DFT results

| crystal | case | theory | remark | energy required to fully detach neutral Cl without re-optimisation of any atomic positions [eV] |
|---|---|---|---|---|
| Si(100)-(2×1), with one OH and one H on each dimer, and every OH on the same side of the row, then modified (OH replaced by Cl: 1.7 per nm²) | recoil ejection of Cl from the surface, kick along the outward normal to the Cl atom, which has 1 Cl-Si bond to the surface and lies 0.10 Å below the highest atom, 1.18 nm² cell at 0 K | r2SCAN | this method missed its lab check on differences between elements' cohesive energies | 4.18 |